Computed values

Compound, Space group, Case, Method, Calculated E_g [eV], experiment
AlNbO4, Imm2, +1% biaxial strain in the (001) plane, PBE, 3.75, -
Ga2B3N3P2, Cm, at 15 GPa, PBE, 0.89, -
thortveitite-type In2Ge2O7, C2/m, +1.6% uniaxial strain along [100], HSE06@PBE, 3.46, unstrained In2Ge2O7 (C2/m): band gap = 4.43 eV
HfZr2TiN4, Pmm2, -2% biaxial strain in the (001) plane, r²SCAN, 0.00, -
PtNi4CuAl6, Pm, +1% uniaxial strain along [010], AM05, 0.00, -
Cd2Si2Sb3I3, Cm, -, rev-vdW-DF2, 0.00, -
LaTaO4, P2/c, "+1% uniaxial strain along [001], other dimensions held", PBE0, 6.28, -
WMoP2I2, Pmc2_1, -, r2SCAN+D3(BJ), 0.00, -
Al3NPAs, Imm2, -, HSE06, 1.23, -
GaAl4Sb5, Imm2, -2.25% biaxial strain in the (010) plane, r2SCAN+rVV10, 0.93, "Al0.8Ga0.2Sb (alloy, F-43m): band gap = 1.49 eV (300 K, cast ingot, p-type 8.6e17 to 2.8e18 cm-3, optical)"
Nb2SiC, P4/mmm, "+2% biaxial strain in the (001) plane, other dimensions held", PBE, 0.00, -
ZrSiC2, P3m1, -0.8% biaxial strain in the (0001) plane, HSE06@PBE, 1.58, -